First-principles data

crystal & symmetry & method & real part of the dielectric constant at a wavelength of 633 nm & imaginary permittivity ε″ at 633 nm \\
\hline
Ba21Al40 & P31m & DFT (r2SCAN) & 1.2 & 22 \\
ZrNiPtZn & F-43m & DFT (r2SCAN) & 1.6 & 10 \\
Sr2Ni4GeSb3 & P-4m2 & DFT (r2SCAN) & -3.8 & 9.5 \\
Pd2Cu3 & P4/mmm & DFT (r2SCAN) & -9.9 & 18 \\
Y3RuIr2 & P-3m1 & DFT (r2SCAN) & -6.4 & 9.3 \\
SrPtAu & Imma & DFT (r2SCAN) & -8.4 & 19 \\
Y4PtGa3 & Pmm2 & DFT (r2SCAN) & -2.5 & 15 \\
Ca2Ag3Ga4Al & P-4m2 & DFT (r2SCAN) & -7.5 & 9.8 \\